Simulation summary

DFT-HSE06 predicts that an Ag substitutional on Al in alpha-Al$_{2}$O$_{3}$ (R$\bar{3}$c) (charge -1, spin 1/2, about C1 symmetry, nucleus: O with 3 Al at 1.83 to 1.97 Å and 1 Ag at 2.17 Å, 2.17 Å from the atom with the most spin) has a smallest-magnitude principal value of the ¹⁷O hyperfine tensor of -35.2 MHz, a ¹⁷O principal hyperfine coupling constant (middle by magnitude) of -35.3 MHz, a ¹⁷O principal hyperfine coupling constant (largest in magnitude) of -106 MHz and a core correction A$_{1c}$ to the ¹⁷O Fermi-contact hyperfine coupling of 19.2 MHz.
DFT-HSE06 gives F on O's site next to F on O's site in HfO2 (Pca21) (charge -1, spin 1/2, on the O site with 3 Hf at a mean 2.10 Å and the O site with 4 Hf at a mean 2.18 Å, about C1 symmetry, nucleus: O with 3 Hf at 2.02 to 2.18 Å, 2.18 Å from the atom with the most spin) (remark: this charge is never the stable one; the electron may be partly the host's own) a smallest-magnitude principal value of the ¹⁷O hyperfine tensor of -9.79 MHz, a ¹⁷O principal hyperfine coupling constant (middle by magnitude) of -9.85 MHz, a ¹⁷O principal hyperfine coupling constant (largest in magnitude) of -20.1 MHz and a core correction A$_{1c}$ to the ¹⁷O Fermi-contact hyperfine coupling of 2.30 MHz.
DFT-HSE06 predicts that Al on Ga's site next to Ca on Ga's site in beta-Ga2O3 (C2/m) (charge +1, spin 1, on the Ga site with 6 O at a mean 2.00 Å and the Ga site with 6 O at a mean 2.00 Å, about C1 symmetry, nucleus: O with 2 Ga at 1.90 to 2.07 Å and 1 Ca at 2.31 Å, with the most spin) has a smallest-magnitude principal value of the ¹⁷O hyperfine tensor of 35.2 MHz, a ¹⁷O principal hyperfine coupling constant (middle by magnitude) of 36.5 MHz, a ¹⁷O principal hyperfine coupling constant (largest in magnitude) of -154 MHz and a core correction A$_{1c}$ to the ¹⁷O Fermi-contact hyperfine coupling of 53.6 MHz.
DFT-HSE06 predicts that a Sb substitutional on Hf in ordered Hf$_{0.5}$Zr$_{0.5}$O$_{2}$ (Pc) (polar orthorhombic phase, Hf and Zr in alternate (001) planes, charge 0, spin 1/2, about C1 symmetry, nucleus: O with 2 Zr at 2.16 to 2.27 Å, 1 Sb at 2.17 Å and 1 Hf at 2.25 Å, 2.17 Å from the atom with the most spin) (remark: this charge is never the stable one) has a smallest-magnitude principal value of the ¹⁷O hyperfine tensor of -60.8 MHz, a ¹⁷O principal hyperfine coupling constant (middle by magnitude) of -61.1 MHz, a ¹⁷O principal hyperfine coupling constant (largest in magnitude) of -117 MHz and a core correction A$_{1c}$ to the ¹⁷O Fermi-contact hyperfine coupling of 14.9 MHz.